Simulation summary

OH-terminated amorphous SiO2 (4.1 OH nm⁻²), reaction O-H* + Ru(EtCp)2 → O-Ru(EtCp)* + EtCpH (Ru(EtCp)2 = bis(ethylcyclopentadienyl)ruthenium) at a full inhibitor layer of trimethoxy(propyl)silane (bound by Si(nPr)(OMe)3 + H* → SiC5H13O2* + CH4O; 2.8 per nm²), surface cell area 1.45 nm², p = 10 Pa
functional: transition-state theory on r2SCAN+rVV10
remark: not checked against measurements; from a constrained structure, not a true saddle; one patch of a glass that a learned potential made; the final products' energy is unknown; the slab has a lower form; with estimated vibrations
log₁₀ of the net reaction rate per surface site (s⁻¹) at 150 °C, side reactions ignored: -77.4
log₁₀ of the net reaction rate per surface site (s⁻¹) at 250 °C, side reactions ignored: -63.3
log₁₀ of the net reaction rate per surface site (s⁻¹) at 350 °C, side reactions ignored: -53.6